Computed values

HISS run on (001) AuPd2La surface (Pmma, orthorhombic), 20.5 Å thin film finished: electron work function = 3.85 eV
LDA run on MgHg2Te3 (Cmc21), (100) surface, 6.9 Å film finished: E_vac − E_CBM = 3.98 eV
r²SCAN run on Mg3ZrCu4 (R-3m), (10-10) surface, 6.4 Å film finished: density of states N(E) averaged over approximately E_F ± 0.2 eV = 0.503 states/eV per atom
PET-OMAD-S (machine-learned potential) run on PdRu2Hf3 (P4/mmm, tetragonal) finished: VRH shear modulus G = 66.40 GPa, E_Hill = 177.0 GPa, elastic stiffness constant C11 = 289.8 GPa, elastic stiffness constant C12 = 101.4 GPa, elastic stiffness constant C13 = 142.8 GPa, elastic stiffness constant C33 = 235.3 GPa
TM run on Ti5P3 (P63/mcm, hexagonal), H(i)^0, cell size N_atoms = 32 finished: density of states N(E) averaged over approximately E_F ± 0.4 eV = 0.829 states/eV per atom
r2SCAN+SOC run on (101) Al2CuSe4 surface (I-42m, tetragonal), 14.3 Å thin film (remark: doubtful: it includes the strain energy of another functional's geometry) finished: surface formation energy = 0.63 J/m^2
r²SCAN run on Al3AgTi2 (R-3m, rhombohedral), V(Al)^0, cell size N_atoms = 24 (remark: doubtful) finished: cell spin magnetic moment = 9.307 Bohr magnetons, highest spin moment of any atom = 1.028 Bohr magnetons
r²SCAN run on Zn2AuLa8 (P-1, triclinic), Au(Zn)^0, cell size N_atoms = 33 finished: density of states N(E) averaged over approximately E_F ± 0.4 eV = 1.051 states/eV per atom